First-principles data

Within r²SCAN, cobalt on Ru sites in the RuAl(110) / N-terminated TiN(111) coincidence interface (areal solute density 1/1.64 nm⁻², commensurate 13:21 surface cells, θ = 11.3°, ε(TiN) = 1.7%, -1.2%) (remark: not checked against measurements; an idealized interface, with no sites tried inside the TiN; may not be fully relaxed; the host has moments that may be an artifact) is found to have a free-surface segregation energy E_seg^FS (solute on the TiN fracture surface, referenced to a substitutional site in bulk RuAl, negative if bound) of -0.37 eV.